Simulation summary

Task: estimate the r2SCAN result for the (11-23) surface of Mn3FeSi4 (space group R3).
Answer: specific surface energy 1.90 J/m^2

Q: What does r2SCAN+rVV10 give for Ag3(NO3)Se (space group #198)?
A: The formation energy per atom is -0.25 eV atom⁻¹.

Q: What does RPBE give for the (01-11) facet of Pt2Ga3 (space group #164) (remark: on (01−11), next to Ga)?
A: The RPBE activation energy for O2 dissociation from the gas phase is 0.07 eV.

Task: estimate the r2SCAN result for ordered Sn0.125Si0.875 (space group #215).
Answer: formation energy per atom 0.08 eV atom⁻¹